{"formula": "AlB3PAs3", "sg": "Pm", "xc": "r²SCAN", "lowest zone-center optical phonon frequency (negative if imaginary) [cm⁻¹]": 71.75}
{"formula": "Mg2LaCu2", "sg": "I4/mmm", "xc": "GGA-PBEsol", "lowest zone-center optical phonon frequency (negative if imaginary) [cm⁻¹]": 101.2, "ρ_ab (phonon-limited, 300 K) [μΩ-cm]": 16.51, "ρ_ph(300 K) along c [μΩ-cm]": 16.66, "dimensionless electron–phonon coupling λ_el-ph": 0.402, "electron mean free path at 300 K [nm]": 6.660}
{"formula": "Pb6S5", "sg": "C2/m", "case": "+2% biaxial strain in the (001) plane", "xc": "GGA-PBEsol", "lowest zone-center optical phonon frequency (negative if imaginary) [cm⁻¹]": 26.07}
{"formula": "InSe", "sg": "I4/mmm", "xc": "GGA-PBEsol", "lowest zone-center optical phonon frequency (negative if imaginary) [cm⁻¹]": 51.62}
{"formula": "Ti3InN", "sg": "Pm-3m", "case": "+2% biaxial strain in the (001) plane, other dimensions held", "xc": "r²SCAN", "lowest zone-center optical phonon frequency (negative if imaginary) [cm⁻¹]": 152.4}
{"formula": "triclinic Ca2LaRuO6", "sg": "P-1, #2", "case": "with the lattice vectors of Ba2LaRuO6", "xc": "HSE", "remark": "doubtful: the cells may differ in a second way, such as a distortion that only some of them made, so their differences needn't come from the stated change", "lowest zone-center optical phonon frequency (negative if imaginary) [cm⁻¹]": 98.49}
{"formula": "orthorhombic TiCo5", "sg": "Cmmm, #65", "xc": "GGA-PBEsol", "lowest zone-center optical phonon frequency (negative if imaginary) [cm⁻¹]": 156.4}
{"formula": "hexagonal titanium nitride", "sg": "P-6m2, #187", "xc": "HISS", "lowest zone-center optical phonon frequency (negative if imaginary) [cm⁻¹]": 477.5}
{"formula": "orthorhombic Ba2SrSc", "sg": "Pmmm, #47", "xc": "PET-MAD-S 1.6 (machine-learned potential)", "lowest zone-center optical phonon frequency (negative if imaginary) [cm⁻¹]": 27.53}
{"formula": "orthorhombic Nb5In3", "sg": "Cmmm, #65", "xc": "PET-MAD-S 1.6 (machine-learned potential)", "lowest zone-center optical phonon frequency (negative if imaginary) [cm⁻¹]": 103.7}
{"formula": "monoclinic SnGe5P6", "sg": "Cm, #8", "case": "at a pressure of 1.5 GPa", "xc": "r²SCAN+D3(BJ)", "lowest zone-center optical phonon frequency (negative if imaginary) [cm⁻¹]": 69.52}
{"formula": "monoclinic ordered MoSi0.5Ge1.5", "sg": "Cm, #8", "xc": "PET-OMAD-S (machine-learned potential)", "lowest zone-center optical phonon frequency (negative if imaginary) [cm⁻¹]": 151.0}
{"formula": "stannite copper cadmium tin sulfide", "sg": "I-42m, #121", "case": "ε_[100] = +2.4%, uniaxial", "xc": "r²SCAN", "lowest zone-center optical phonon frequency (negative if imaginary) [cm⁻¹]": 58.93}
{"formula": "tetragonal V5Mo2", "sg": "I4/mmm, #139", "case": "at a pressure of 2.5 GPa", "xc": "r²SCAN", "lowest zone-center optical phonon frequency (negative if imaginary) [cm⁻¹]": 26.40}
{"formula": "D022 niobium trialuminide", "case": "biaxial ε_∥ = -2.4%, (110) plane", "xc": "GGA-PBEsol", "lowest zone-center optical phonon frequency (negative if imaginary) [cm⁻¹]": 186.7}
{"formula": "BaAuH3", "sg": "R3m", "xc": "DFT-LDA", "lowest zone-center optical phonon frequency (negative if imaginary) [cm⁻¹]": 83.44}